Relaxed structures from a DFT study of an N vacancy near the interface of HfO2 on GaN(0001)

They can include metastable forms and reference structures, such as a clean host or a free molecule. Learned potentials proposed many of the starting structures, and made any amorphous part.

A reaction's end (Ga75H5Hf36N74O73, charge +2), relaxed in r2SCAN:
263
Lattice="11.4785 0 0 -0.4415 11.47 0 0.3635 -0.1144 23.3649" pbc="T T T"
N 6.73 0.419 0.073
N 0.585 1.608 0.144
N 8.932 2.6 0.058
N 5.772 3.399 0.061
N 2.567 4 0.147
N 4.889 6.392 0.133
N 10.275 7.867 0.095
N 1.009 10.259 0.111
N 10.972 4.729 0.162
N 1.856 7.039 0.196
N 7.021 8.632 0.213
N 4.177 9.349 0.206
N 3.665 0.988 0.311
N 8.019 5.641 0.27
N 9.34 10.929 0.307
Ga 4.372 4.582 0.729
Ga 0.566 8.443 0.708
Ga 8.839 9.074 0.703
Ga 2.808 10.601 0.749
Ga 8.491 0.842 0.776
Ga 5.394 1.635 0.834
Ga 10.717 2.916 0.787
Ga 7.544 3.793 0.764
Ga 1.25 5.275 0.824
Ga 9.84 6.114 0.831
Ga 5.854 10.082 0.838
Ga 2.256 2.211 0.882
Ga 3.572 7.623 0.919
Ga 6.642 6.857 0.954
Ga -0.327 11.393 0.957
N 8.465 0.753 2.74
N 7.568 3.814 2.737
N 4.449 4.578 2.722
N 0.513 8.397 2.708
N 8.884 9.134 2.714
N 2.735 10.667 2.748
N 5.376 1.539 2.773
N 2.274 2.247 2.814
N 10.672 2.997 2.786
N 1.349 5.317 2.794
N 9.773 6.1 2.801
N 3.584 7.625 2.836
N 5.827 9.972 2.795
N 6.661 6.856 2.855
N -0.376 11.409 2.858
Ga 6.706 0.273 3.413
Ga 3.616 0.973 3.395
Ga 0.51 1.733 3.425
Ga 8.883 2.527 3.378
Ga 5.794 3.327 3.38
Ga 2.705 4.046 3.375
Ga 11.075 4.793 3.407
Ga 8.004 5.58 3.417
Ga 4.887 6.334 3.436
Ga 1.798 7.118 3.385
Ga 10.226 7.905 3.368
Ga 7.135 8.666 3.408
Ga 4.06 9.422 3.406
Ga 0.984 10.141 3.413
Ga 9.309 10.908 3.394
N 8.86 2.51 5.347
N 5.801 3.298 5.338
N 2.721 4.037 5.336
N 10.212 7.896 5.349
N 6.687 0.233 5.362
N 3.602 0.977 5.352
N 0.505 1.725 5.368
N 11.082 4.803 5.442
N 7.979 5.581 5.376
N 4.896 6.349 5.386
N 1.812 7.123 5.353
N 7.127 8.641 5.376
N 4.04 9.396 5.368
N 0.948 10.14 5.378
N 9.316 10.919 5.358
Ga 10.628 2.949 5.93
Ga 1.442 5.336 5.914
Ga 9.721 6.14 5.938
Ga 8.444 0.719 6.002
Ga 5.367 1.51 5.972
Ga 2.273 2.25 5.963
Ga 7.552 3.792 6
Ga 4.482 4.557 5.979
Ga 6.656 6.869 6.016
Ga 3.574 7.625 6.006
Ga 0.489 8.368 6.024
Ga 8.883 9.152 6.024
Ga 5.799 9.918 5.991
Ga 2.715 10.665 5.987
Ga 11.087 11.41 5.984
N 5.371 1.503 7.919
N 2.259 2.249 7.911
N 10.635 2.97 7.932
N 4.479 4.559 7.918
N 1.421 5.311 7.92
N 5.782 9.909 7.944
N 2.696 10.653 7.938
N 11.078 11.425 7.943
N 8.452 0.708 7.96
N 7.555 3.79 7.965
Ga 11.104 4.781 7.992
N 9.746 6.094 7.952
N 6.652 6.862 7.989
N 3.548 7.605 7.986
N 0.469 8.345 8.009
N 8.889 9.135 7.995
Ga 3.605 0.977 8.517
Ga 2.752 4.004 8.544
Ga 6.673 0.214 8.578
Ga 0.518 1.719 8.576
Ga 8.854 2.489 8.579
Ga 5.766 3.283 8.585
Ga 7.974 5.579 8.599
Ga 4.872 6.322 8.606
Ga 7.105 8.665 8.618
Ga 4.027 9.396 8.584
Ga 0.925 10.163 8.557
Ga 9.336 10.92 8.645
Ga 1.8 7.093 8.67
Ga 10.177 7.857 8.671
H 10.593 5.138 9.925
N 3.609 0.995 10.431
N 6.677 0.222 10.522
N 0.511 1.768 10.539
N 8.855 2.498 10.543
N 5.725 3.304 10.529
N 2.724 4.054 10.474
N 4.002 9.411 10.546
N 0.906 10.191 10.499
N 7.934 5.598 10.558
N 4.817 6.317 10.579
N 7.083 8.701 10.566
N 9.351 10.943 10.62
N 10.131 7.846 10.671
N 10.967 4.917 10.849
Ga 1.416 5.416 10.888
Ga 5.354 1.504 11.137
Ga 2.326 2.266 11.085
Ga 10.628 3.007 11.096
Ga 7.489 3.777 11.07
Ga 6.607 6.92 11.098
Ga 2.682 10.723 11.088
Ga 8.411 0.691 11.19
Ga 3.652 7.671 11.23
Ga 0.337 8.537 11.194
Ga 11.548 -0.004 11.29
Ga 5.76 9.975 11.272
Ga 4.43 4.533 11.372
Ga 8.806 9.2 11.36
Ga 9.529 6.175 11.513
O 1.808 5.569 12.61
O 5.388 1.327 12.934
O 2.486 2.135 12.921
O 10.607 2.781 12.938
O 7.528 3.681 12.925
O 6.379 7.006 12.922
H 8.824 9.229 12.913
O 2.578 10.906 12.883
O 0.664 8.586 12.999
O 0.359 0.021 13.144
O 8.33 0.647 13.111
O 3.433 7.849 13.067
O 5.696 9.989 13.125
O 4.77 4.457 13.222
O 8.914 6.167 13.248
Hf 0.764 1.928 13.948
Hf 8.836 2.495 13.95
Hf 1.619 7 13.88
Hf 6.8 5.325 14.047
Hf 3.964 0.813 14.111
Hf 5.152 8.174 14.22
Hf 1.285 10.173 14.389
O 0.01 5.953 14.659
Hf 6.978 11.07 14.662
O 5.136 6.287 14.853
O 6.867 8.999 14.979
O 1.531 3.345 15.125
O 8.868 4.162 15.08
O 1.951 0.797 15.179
Hf 4.072 4.541 15.206
Hf 9.56 6.236 15.158
O 3.163 10.441 15.175
O 10.454 1.863 15.39
O 2.564 5.962 15.379
O 5.668 0.332 15.539
O 1.463 8.308 15.528
O 7.805 1.711 15.579
O 4.163 2.413 15.556
O 6.067 4.133 15.713
O 7.589 6.428 15.753
O -0.108 10.21 15.829
O 8.582 10.677 15.91
Hf 0.798 4.844 16.238
O 4.299 8.402 16.189
O 9.764 7.957 16.303
Hf 10.688 0.179 16.682
Hf 6.074 2.148 16.741
Hf 7.801 8.7 16.711
O 10.076 5.224 16.844
Hf 2.542 2.043 16.948
Hf 9.387 3.141 16.934
Hf 4.279 10.388 16.875
O 2.605 4.171 17.107
Hf 2.944 7.166 17.052
O 4.559 5.628 17.164
Hf 0.07 8.622 17.214
O 6.314 10.097 17.167
O 0.828 6.515 17.445
O 11.456 3.562 17.544
Hf 6.668 5.458 17.472
O 0.883 1.171 17.617
O 7.527 3.476 17.602
O 3.556 0.419 17.749
O 2.068 8.89 17.949
O 6.766 7.472 18.027
O 9.814 1.466 18.056
O 4.408 2.707 18.185
O 10.665 10.227 18.198
O 6.171 0.846 18.319
O 8.502 5.885 18.707
O 8.268 9.463 18.683
Hf 3.732 4.588 18.832
Hf 10.492 5.674 18.813
O 4.487 9.855 18.885
O 3.107 6.626 19.038
O 10.714 7.674 19.115
Hf 11.557 2.311 19.195
Hf 6.472 10.502 19.186
O 5.788 4.851 19.251
O 2.009 3.182 19.375
O 10.093 3.786 19.566
Hf 4.395 1.015 19.657
Hf 7.925 7.533 19.801
Hf 2.923 8.927 19.772
Hf 9.722 10.451 19.953
O 11.48 0.57 20.295
O 8.437 0.141 20.413
O 2.5 10.729 20.449
O 6.511 8.915 20.506
O 5.591 2.441 20.705
O 5.817 0.01 20.76
O 1.48 7.947 20.922
O 3.857 4.666 20.989
O 1.25 5.26 21.007
O 9.985 5.957 21.002
O 9.134 8.694 20.984
O 4.085 7.876 21.086
O 2.894 1.572 21.163
O 7.94 3.43 21.235
Hf 6.115 4.359 21.17
O 6.889 6.408 21.202
O 11.24 9.853 21.23
O 11.584 2.864 21.288
Hf 10.949 7.801 21.291
Hf 7.176 1.317 21.49
Hf 2.041 3.404 21.496
Hf 2.705 6.438 21.527
Hf 1.483 -0.043 21.603
Hf 9.954 3.983 21.624
Hf 5.802 8.013 22.103
H 8.262 5.775 22.647
H 4.002 0.978 22.659
H 9.796 10.827 22.659

A reaction's end (Ga75H5Hf36N74O73, charge +2), relaxed in r2SCAN:
263
Lattice="11.4785 0 0 -0.4415 11.47 0 0.3635 -0.1144 23.3649" pbc="T T T"
N 8.91 2.591 0.027
N 5.772 3.405 0.046
N 6.722 0.421 0.08
N 0.574 1.612 0.117
N 2.551 4.003 0.115
N 10.95 4.726 0.115
N 4.868 6.398 0.137
N 10.265 7.867 0.092
N 0.992 10.261 0.121
N 1.839 7.037 0.205
N 7.013 8.634 0.213
N 4.159 9.348 0.207
N 3.649 0.997 0.313
N 8.003 5.642 0.264
N 9.329 10.931 0.314
Ga 4.362 4.578 0.725
Ga 0.551 8.443 0.729
Ga 8.833 9.075 0.716
Ga 8.482 0.844 0.795
Ga 5.383 1.64 0.835
Ga 10.693 2.915 0.767
Ga 7.544 3.792 0.766
Ga 1.23 5.267 0.819
Ga 9.824 6.108 0.823
Ga 5.845 10.086 0.844
Ga 2.792 10.608 0.755
Ga 2.233 2.219 0.888
Ga 3.551 7.622 0.94
Ga 6.637 6.856 0.957
Ga -0.34 11.407 0.963
N 7.556 3.808 2.742
N 4.424 4.567 2.719
N 0.499 8.393 2.724
N 8.875 9.133 2.719
N 2.718 10.675 2.747
N 8.455 0.757 2.753
N 5.358 1.54 2.776
N 2.25 2.255 2.821
N 10.657 2.996 2.762
N 1.332 5.312 2.778
N 9.761 6.094 2.78
N 5.817 9.973 2.792
N 6.654 6.851 2.854
N 3.566 7.622 2.854
N -0.388 11.422 2.864
Ga 6.692 0.276 3.419
Ga 3.594 0.982 3.407
Ga 8.883 2.531 3.403
Ga 5.778 3.327 3.389
Ga 2.676 4.053 3.405
Ga 11.059 4.788 3.413
Ga 8.004 5.575 3.429
Ga 4.88 6.32 3.429
Ga 1.775 7.099 3.411
Ga 10.207 7.889 3.383
Ga 7.123 8.664 3.41
Ga 4.046 9.432 3.401
Ga 0.967 10.147 3.416
Ga 9.301 10.908 3.407
Ga 0.483 1.748 3.458
N 6.676 0.237 5.365
N 3.575 0.983 5.37
N 0.476 1.744 5.408
N 8.866 2.515 5.372
N 5.771 3.298 5.35
N 2.675 4.051 5.374
N 11.064 4.8 5.39
N 7.986 5.572 5.385
N 4.898 6.325 5.371
N 1.791 7.096 5.388
N 10.191 7.87 5.357
N 7.113 8.637 5.373
N 4.028 9.412 5.352
N 0.929 10.147 5.376
N 9.308 10.911 5.367
Ga 3.589 7.624 5.946
Ga 8.44 0.72 6.005
Ga 5.348 1.504 5.98
Ga 2.249 2.259 6
Ga 10.624 3.016 6.023
Ga 7.535 3.786 6.003
Ga 4.443 4.552 5.999
Ga 1.348 5.31 6.009
Ga 9.746 6.094 6.005
Ga 6.657 6.855 6.006
Ga 0.46 8.375 6.005
Ga 8.874 9.137 6.028
Ga 5.79 9.918 5.988
Ga 2.692 10.661 5.997
Ga 11.073 11.416 6.006
N 5.348 1.485 7.93
N 3.609 7.621 7.893
N 5.779 9.905 7.939
N 8.44 0.689 7.963
N 2.243 2.263 7.967
N 10.618 3.006 7.998
N 7.519 3.771 7.968
N 4.425 4.547 7.956
N 1.336 5.316 8.04
N 9.724 6.087 7.974
N 6.641 6.851 7.977
N 0.449 8.351 7.989
N 8.879 9.127 7.998
N 2.67 10.64 7.952
N 11.073 11.409 7.972
Ga 1.851 7.136 8.446
Ga 3.584 0.961 8.531
Ga 6.663 0.203 8.583
Ga 0.485 1.714 8.589
Ga 8.83 2.47 8.575
Ga 5.735 3.266 8.586
Ga 2.69 4.033 8.608
Ga 11.001 4.805 8.598
Ga 7.957 5.564 8.585
Ga 4.872 6.319 8.587
Ga 7.097 8.65 8.61
Ga 4.028 9.398 8.573
Ga 0.907 10.134 8.611
Ga 10.164 7.843 8.68
Ga 9.322 10.903 8.657
H 2.226 7.319 10.085
N 3.596 0.94 10.449
N 6.657 0.188 10.531
N 8.787 2.429 10.547
N 5.682 3.266 10.536
N 7.897 5.543 10.538
N 4.011 9.399 10.542
N 0.499 1.707 10.56
N 2.663 4.051 10.635
N 10.898 4.764 10.611
N 4.815 6.292 10.563
N 7.067 8.667 10.559
N 0.896 10.068 10.569
N 9.339 10.9 10.638
N 10.112 7.803 10.67
Ga 2.312 2.174 11.109
Ga 10.558 2.919 11.054
Ga 7.456 3.737 11.062
Ga 1.188 5.096 11.074
Ga 6.61 6.881 11.078
Ga 2.668 10.663 11.128
Ga 8.387 0.633 11.206
Ga 5.34 1.461 11.156
Ga 3.635 7.651 11.171
Ga 5.752 9.939 11.268
Ga 11.104 11.402 11.306
Ga 4.449 4.524 11.372
Ga 9.565 6.058 11.38
Ga 0.275 8.429 11.378
Ga 8.794 9.137 11.357
O 1.178 6.689 11.915
O 2.515 2.042 12.934
O 10.54 2.797 12.913
O 7.469 3.646 12.928
O 6.417 6.948 12.909
H 8.805 9.192 12.911
O 2.628 10.866 12.935
O 5.402 1.319 12.96
O 3.448 7.745 13.035
O 8.31 0.611 13.137
O 5.692 9.948 13.13
O 0.378 0.109 13.154
O 4.659 4.458 13.222
O 8.999 6.099 13.184
O 0.54 8.791 13.176
Hf 8.798 2.468 13.94
Hf 1.585 7.16 13.903
Hf 0.732 2.049 13.957
Hf 3.938 0.891 14.118
Hf 6.827 5.294 14.062
Hf 5.195 8.128 14.177
Hf 1.215 10.312 14.399
O 1.511 3.76 14.604
O 0.046 6.024 14.58
Hf 6.97 11.035 14.698
O 5.187 6.264 14.868
O 6.902 8.956 14.967
O 8.855 4.164 15.063
Hf 9.591 6.196 15.102
Hf 4.04 4.533 15.205
O 1.812 1.026 15.304
O 2.601 6.045 15.31
O 3.019 10.654 15.318
O 10.435 1.858 15.354
O 5.673 0.343 15.544
O 1.503 8.368 15.506
O 7.819 1.714 15.612
O 4.121 2.403 15.616
O 6.055 4.105 15.703
O 7.635 6.408 15.742
O -0.133 10.208 15.855
O 8.596 10.657 15.924
O 4.279 8.469 16.088
Hf 0.846 4.832 16.162
O 9.79 7.908 16.315
Hf 10.695 0.19 16.678
Hf 6.079 2.156 16.748
Hf 7.824 8.681 16.704
O 10.199 5.152 16.807
Hf 9.412 3.14 16.916
Hf 4.272 10.41 16.875
O 2.634 4.132 16.967
Hf 2.951 7.213 17.004
Hf 2.526 1.987 17.117
O 4.547 5.641 17.143
O 6.323 10.102 17.128
Hf 0.072 8.64 17.22
O 0.152 3.321 17.277
Hf 6.655 5.467 17.436
O 0.848 6.528 17.364
O 7.547 3.511 17.592
O 0.913 0.983 17.761
O 3.577 0.42 17.859
O 2.077 8.914 17.932
O 9.815 1.47 18.049
O 6.719 7.478 17.998
O 4.438 2.729 18.217
O 10.605 10.21 18.192
O 6.187 0.843 18.323
O 8.529 5.974 18.636
O 8.24 9.443 18.686
Hf 3.732 4.612 18.793
Hf 10.492 5.781 18.76
O 4.504 9.816 18.869
O 3.098 6.641 18.986
Hf 11.559 2.273 19.142
O 10.832 7.733 19.11
O 5.79 4.877 19.232
Hf 6.468 10.5 19.166
O 2.027 3.14 19.27
O 10.182 3.843 19.393
Hf 4.43 1.029 19.707
Hf 7.854 7.55 19.801
Hf 2.929 8.906 19.766
Hf 9.715 10.439 19.956
O 11.452 0.57 20.321
O 8.444 0.132 20.409
O 6.487 8.929 20.526
O 2.519 10.691 20.502
O 5.633 2.439 20.716
O 5.841 0.005 20.773
O 3.868 4.644 20.95
O 10.025 5.956 20.941
O 1.499 7.932 20.947
O 9.134 8.655 20.949
O 1.296 5.241 20.964
O 2.898 1.572 21.136
O 4.096 7.835 21.061
O 11.59 2.88 21.213
O 7.98 3.458 21.179
Hf 6.129 4.364 21.151
O 6.877 6.406 21.209
O 11.231 9.847 21.238
Hf 10.963 7.807 21.302
Hf 7.21 1.315 21.503
Hf 2.058 3.401 21.466
Hf 1.478 -0.058 21.608
Hf 9.984 3.999 21.55
Hf 2.718 6.429 21.558
Hf 5.78 8.023 22.131
H 8.243 5.761 22.639
H 3.986 0.986 22.662
H 9.78 10.841 22.666

A reaction's end (Ga75H5Hf36N74O73, charge +2), relaxed in r2SCAN:
263
Lattice="11.4785 0 0 -0.4415 11.47 0 0.3635 -0.1144 23.3649" pbc="T T T"
N 8.901 2.598 0.017
N 5.766 3.41 0.043
N 6.712 0.424 0.078
N 0.564 1.615 0.118
N 2.55 4.008 0.113
N 10.932 4.732 0.111
N 4.857 6.405 0.117
N 10.255 7.872 0.069
N 0.983 10.265 0.112
N 1.831 7.048 0.212
N 7.003 8.641 0.205
N 4.152 9.351 0.2
N 3.642 0.996 0.314
N 7.99 5.649 0.256
N 9.321 10.935 0.303
Ga 4.359 4.584 0.729
Ga 0.535 8.447 0.727
Ga 8.823 9.08 0.708
Ga 8.472 0.846 0.79
Ga 5.376 1.643 0.838
Ga 10.686 2.916 0.766
Ga 7.536 3.797 0.767
Ga 1.218 5.27 0.813
Ga 9.81 6.118 0.821
Ga 5.833 10.089 0.849
Ga 2.785 10.607 0.76
Ga 2.225 2.22 0.883
Ga 3.548 7.628 0.943
Ga 6.622 6.863 0.954
Ga -0.35 11.412 0.96
N 8.443 0.755 2.747
N 7.549 3.808 2.739
N 4.419 4.572 2.72
N 0.487 8.393 2.717
N 8.861 9.131 2.711
N 2.713 10.665 2.75
N 5.352 1.538 2.775
N 2.245 2.252 2.814
N 10.646 2.995 2.752
N 1.323 5.309 2.767
N 9.748 6.097 2.774
N 5.801 9.968 2.797
N 6.636 6.851 2.852
N 3.556 7.619 2.851
N -0.397 11.418 2.859
Ga 6.683 0.27 3.424
Ga 3.587 0.976 3.403
Ga 0.475 1.747 3.447
Ga 8.875 2.529 3.401
Ga 5.771 3.326 3.39
Ga 2.669 4.052 3.402
Ga 11.049 4.788 3.405
Ga 7.991 5.578 3.429
Ga 4.864 6.326 3.449
Ga 1.765 7.097 3.408
Ga 10.197 7.89 3.383
Ga 7.111 8.661 3.414
Ga 4.034 9.418 3.424
Ga 0.958 10.143 3.42
Ga 9.289 10.905 3.401
N 5.769 3.289 5.349
N 6.666 0.218 5.371
N 3.574 0.969 5.36
N 0.467 1.743 5.392
N 8.861 2.507 5.368
N 2.673 4.042 5.365
N 11.054 4.795 5.373
N 7.97 5.571 5.383
N 4.873 6.332 5.394
N 1.776 7.086 5.371
N 10.181 7.869 5.352
N 7.098 8.628 5.376
N 4.013 9.377 5.379
N 0.924 10.142 5.378
N 9.294 10.906 5.358
Ga 8.43 0.713 6.006
Ga 5.343 1.494 5.979
Ga 2.244 2.246 5.982
Ga 10.621 3.016 6.019
Ga 7.534 3.78 6
Ga 4.44 4.547 5.999
Ga 1.343 5.306 6.008
Ga 9.74 6.088 5.992
Ga 6.639 6.85 6.02
Ga 3.536 7.598 6.02
Ga 0.46 8.359 6.012
Ga 8.86 9.132 6.021
Ga 5.772 9.899 6.008
Ga 2.693 10.651 5.999
Ga 11.061 11.417 5.988
N 5.353 1.468 7.929
N 2.247 2.224 7.939
N 4.441 4.536 7.949
N 11.054 11.422 7.949
N 8.428 0.682 7.966
N 10.62 3.005 7.996
N 7.532 3.761 7.964
N 1.335 5.276 7.991
N 9.723 6.078 7.957
N 6.619 6.841 7.993
N 3.514 7.57 7.994
N 0.437 8.354 7.974
N 8.853 9.127 7.989
N 5.753 9.874 7.965
N 2.688 10.626 7.955
Ga 3.59 0.948 8.531
Ga 0.904 10.154 8.543
Ga 6.657 0.175 8.588
Ga 0.488 1.717 8.582
Ga 8.845 2.461 8.576
Ga 5.748 3.253 8.569
Ga 2.702 3.992 8.566
Ga 11.019 4.806 8.59
Ga 7.959 5.56 8.572
Ga 4.846 6.306 8.626
Ga 10.15 7.845 8.634
Ga 7.086 8.635 8.632
Ga 4.002 9.341 8.612
Ga 9.316 10.897 8.646
Ga 1.742 7.093 8.696
N 6.673 0.147 10.543
N 3.62 0.938 10.463
N 5.731 3.243 10.513
N 7.952 5.541 10.526
N 0.908 10.176 10.495
N 0.515 1.729 10.563
N 8.858 2.442 10.553
N 2.702 3.998 10.552
N 11.042 4.85 10.625
N 4.842 6.274 10.617
N 10.145 7.827 10.621
N 7.09 8.645 10.591
N 3.978 9.297 10.591
N 9.348 10.898 10.628
Ga 1.401 5.391 10.81
Ga 7.501 3.736 11.021
Ga 5.377 1.451 11.134
Ga 2.322 2.188 11.111
Ga 10.64 3.009 11.056
Ga 6.65 6.851 11.097
Ga 0.402 8.445 11.079
Ga 2.684 10.658 11.076
Ga 8.41 0.636 11.201
Ga 11.542 -0.041 11.271
Ga 4.444 4.473 11.322
Ga 9.642 6.074 11.332
Ga 3.597 7.536 11.328
Ga 5.757 9.894 11.307
Ga 8.839 9.131 11.365
O 2.256 6.331 12.174
O 5.46 1.272 12.947
O 10.571 2.812 12.919
O 7.484 3.615 12.88
O 6.496 6.866 12.943
O 0.665 8.632 12.95
H 8.875 9.184 12.915
O 2.716 10.697 12.924
O 2.511 1.9 12.974
O 0.408 0.061 13.135
O 8.342 0.594 13.15
O 9.165 6.128 13.136
H 3.385 9.195 13.129
O 4.686 4.283 13.182
O 3.568 8.208 13.219
O 5.744 9.911 13.183
Hf 8.811 2.451 13.915
Hf 1.485 7.035 13.909
Hf 0.708 2.032 13.964
Hf 6.661 5.117 14.049
Hf 3.992 0.833 14.066
Hf 5.437 8.084 14.274
Hf 1.158 10.208 14.341
O 1.63 3.692 14.647
O -0.003 5.924 14.572
O 4.982 6.188 14.723
Hf 7.034 11.091 14.777
O 7.074 8.986 15.001
O 8.752 4.129 15.054
Hf 3.894 4.452 15.115
Hf 9.482 6.096 15.068
O 10.371 1.909 15.327
O 2.54 6.013 15.324
O 2.867 10.732 15.349
O 1.515 8.338 15.443
O 5.624 0.342 15.528
O 1.371 0.954 15.513
O 7.777 1.696 15.603
O 3.954 2.31 15.584
O 7.495 6.286 15.624
O 5.896 4.036 15.696
O 11.256 10.049 15.765
O 8.69 10.75 15.966
O 4.327 8.496 16.073
Hf 0.834 4.786 16.187
O 9.759 7.784 16.348
Hf 11.035 0.272 16.649
Hf 8 8.889 16.75
Hf 6.001 2.15 16.762
O 10.218 4.997 16.797
Hf 9.352 3.04 16.921
Hf 4.231 10.427 16.854
O 2.66 4.183 16.994
Hf 2.992 7.214 16.954
O 4.578 5.728 17.142
O 6.33 10.193 17.094
Hf 2.471 2.051 17.177
O 0.317 3.146 17.225
Hf 0.07 8.574 17.208
O 0.817 6.492 17.349
Hf 6.648 5.507 17.42
O 7.497 3.494 17.547
O 3.605 0.459 17.851
O 6.833 7.539 17.922
O 2.08 8.909 17.875
O 1.029 0.881 18.013
O 9.905 1.415 18.02
O 4.425 2.764 18.191
O 10.648 10.186 18.152
O 6.192 0.894 18.36
O 8.481 5.928 18.642
Hf 10.423 5.763 18.735
O 8.237 9.535 18.717
Hf 3.757 4.67 18.79
O 4.502 9.818 18.829
O 3.086 6.675 18.951
O 10.803 7.711 19.086
Hf 11.569 2.267 19.194
O 5.797 4.902 19.228
Hf 6.446 10.546 19.159
O 2.051 3.169 19.282
O 10.18 3.813 19.341
Hf 4.406 1.045 19.715
Hf 2.919 8.905 19.729
Hf 7.837 7.578 19.781
Hf 9.732 10.475 19.927
O 8.426 0.158 20.414
O 11.387 0.607 20.414
O 6.476 8.939 20.502
O 2.516 10.694 20.475
O 5.611 2.462 20.717
O 5.813 0.016 20.775
O 3.878 4.68 20.949
O 10.03 5.939 20.914
O 1.499 7.94 20.928
O 9.14 8.671 20.915
O 1.314 5.266 20.997
O 4.093 7.858 21.035
O 2.878 1.571 21.141
O 11.605 2.931 21.217
O 7.975 3.468 21.17
Hf 6.13 4.38 21.153
O 6.88 6.43 21.192
O 11.252 9.839 21.18
Hf 10.96 7.805 21.276
Hf 7.194 1.328 21.506
Hf 2.086 3.43 21.464
Hf 1.481 -0.069 21.61
Hf 9.98 4.001 21.568
Hf 2.724 6.461 21.581
Hf 5.773 8.041 22.121
H 8.229 5.772 22.632
H 3.985 0.977 22.663
H 9.765 10.856 22.654
